With DD-r2SCAN, we obtain for F on N's site next to a vacancy of Ga in wurtzite GaN (space group P63mc) (net spin 1 μB at charge 0 and 0 μB at charge -1) a mass-weighted displacement ΔQ between the charge states (0/-1) of 1.73 amu^½ Å and a largest displacement of an atom between the charge states (0/-1) of 0.11 Å.

With HSE06 hybrid DFT, we obtain for Rh at the Hf position in monoclinic hafnium oxide (space group No. 14) (M_tot = 1 μ_B at q = -2, M_tot = 0 μ_B at q = -3, metastable state at q = -3) a mass-weighted displacement ΔQ between the charge states (-2/-3) of 7.56 amu^½ Å and a largest displacement of an atom between the charge states (-2/-3) of 0.99 Å.

Calculations on B at the Si position in α-quartz silica (M_tot = 2 μ_B at q = +1, M_tot = 1 μ_B at q = 0, metastable state at q = 0) with HISS (remark: the same atoms are lower as another defect) yield a mass-weighted displacement ΔQ between the charge states (+1/0) of 3.98 amu^½ Å and a largest displacement of an atom between the charge states (+1/0) of 0.50 Å.

Calculations on Sb at the N position in beta-silicon nitride (space group No. 176) (on N bonded to 3 Si at 1.74 Å on average, magnetization 0 μB per cell at charge +2 and 1 μB per cell at charge +1, not the lowest-energy form at charge +2) with HISS (remark: it has rearranged away from the named sites; one charge is never the lowest (negative U)) yield a mass-weighted displacement ΔQ between the charge states (+2/+1) of 2.70 amu^½ Å and a largest displacement of an atom between the charge states (+2/+1) of 0.20 Å.

With HSE06 hybrid DFT, we obtain for a defect pair of a Ge vacancy defect and a F interstitial defect in zinc blende SiGe (atomically ordered alloy, net magnetization 2 μB/cell (q = -1), 1 μB/cell (q = -2)) (remark: the spin is unsure) a mass-weighted displacement ΔQ between the charge states (-1/-2) of 2.83 amu^½ Å and a largest displacement of an atom between the charge states (-1/-2) of 0.16 Å.

With DD-r2SCAN, we obtain for an O vacancy defect in IGZO (space group No. 10) (cation-ordered model, O sublattice site surrounded by 3 In + 1 Zn at 2.12 Å on average, spin moment 0 μB at charge +2 and 1 μB at charge +1, higher-energy local minimum at charge +2) (remark: one charge is never the lowest (negative U)) a mass-weighted displacement ΔQ between the charge states (+2/+1) of 4.34 amu^½ Å and a largest displacement of an atom between the charge states (+2/+1) of 0.29 Å.

With DD-r2SCAN, we obtain for interstitial F in monoclinic ZrO2 (space group P21/c) (net spin 2 μB at charge +1 and 1 μB at charge 0, in a metastable form at charge 0) (remark: the same atoms are lower as another defect) a mass-weighted displacement ΔQ between the charge states (+1/0) of 3.05 amu^½ Å and a largest displacement of an atom between the charge states (+1/0) of 0.41 Å.

With DD-r2SCAN, we obtain for a defect pair of a C vacancy defect and a C vacancy defect in 4H-silicon carbide (space group No. 186) (C(h) and C(k) sites, total magnetization 1 μ_B (q = +3) and 0 μ_B (q = +2)) (remark: the pair isn't bound at some charges) a mass-weighted displacement ΔQ between the charge states (+3/+2) of 4.18 amu^½ Å and a largest displacement of an atom between the charge states (+3/+2) of 0.66 Å.

With HSE06 hybrid DFT, we obtain for an O vacancy near the interface of HfO₂/SiO₂ on the (110) surface of Si (interface 2: first SiO₂/HfO₂ interface, depth in amorphous HfO₂: 2.9 Å, nearest neighbors of site: 4 Hf) (remark: one site in one model; one charge is only metastable; the defect moves or rebonds away from this site; a nearby site is lower; a lower state of another sort isn't counted; a lower structure may be missing; this method missed its lab check; includes rebonding) a mass-weighted displacement ΔQ between the charge states (+2/+1) of 29.7 amu^½ Å.

Calculations on N at the O position in monoclinic gallium oxide (on O bonded to 3 Ga at 1.87 Å on average, magnetization 1 μB per cell at charge +2 and 0 μB per cell at charge +1, not the lowest-energy form at charge +2) with DD-r2SCAN yield a mass-weighted displacement ΔQ between the charge states (+2/+1) of 2.96 amu^½ Å and a largest displacement of an atom between the charge states (+2/+1) of 0.22 Å.

With HISS, we obtain for Ga on Si's site next to interstitial C in diamond cubic Si (space group Fd-3m) (net spin 1 μB at charge 0 and 0 μB at charge -1, in a metastable form at charge -1) a mass-weighted displacement ΔQ between the charge states (0/-1) of 0.81 amu^½ Å and a largest displacement of an atom between the charge states (0/-1) of 0.05 Å.

With DD-r2SCAN, we obtain for Fe at the In position in cubic indium phosphide (space group No. 216) (M_tot = 5 μ_B at q = 0, M_tot = 4 μ_B at q = -1) (remark: this level is far from its measurements) a mass-weighted displacement ΔQ between the charge states (0/-1) of 1.29 amu^½ Å and a largest displacement of an atom between the charge states (0/-1) of 0.03 Å.

With HSE06 hybrid DFT, we obtain for O-vacancy defect near the interface of an amorphous SiO₂ film on amorphous InGaZnO₄ (model #2) (layer: amorphous SiO₂, distance from interface 2: 3.0 Å, bonded atoms: 2 Si) (remark: one site in one model; one charge is only metastable; a nearby site is lower; a lower state of another sort isn't counted; this method missed its lab check; includes rebonding) a mass-weighted displacement ΔQ between the charge states (+2/0) of 16.1 amu^½ Å.

With HSE06 hybrid DFT, we obtain for oxygen vacancy near the a-HfO₂/a-InGaZnO₄ interface (layer: amorphous HfO₂, distance from interface 1: 4.3 Å, bonded atoms: 3 Hf) (remark: one site in one model; one charge is only metastable; a nearby site is lower; a lower state of another sort isn't counted; includes a wider rearrangement of the stack; a charge may be bound only by the small cell; a lower structure may be missing; this method missed its lab check; includes rebonding) a mass-weighted displacement ΔQ between the charge states (+2/0) of 21.5 amu^½ Å.

With HSE06 hybrid DFT, we obtain for near-interfacial H_i defect in an a-HfO₂/a-InGaZn₄O₇ stack (d = 1.8 Å from interface 1 into a-HfO₂, bonding: 1 O (q = +1), 1 Ga + 1 Zn (q = -1)) (remark: one site in one model; one charge is only metastable; its depth differs with its charge; this method missed its lab check; includes rebonding) a mass-weighted displacement ΔQ between the charge states (+1/-1) of 11.1 amu^½ Å.

Calculations on interstitial H at the interface between SiO₂ and Si₀.₇₅Ge₀.₂₅(110) strained to the Si lattice (0.1 Å into Si₀.₇₅Ge₀.₂₅ from interface 2, Si coordination 2 (charge +1) and 1 (charge -1)) with HSE06 hybrid DFT (remark: one site in one model; a metastable level; its depth differs with its charge; this method missed its lab check; includes rebonding) yield a mass-weighted displacement ΔQ between the charge states (+1/0) of 5.6 amu^½ Å.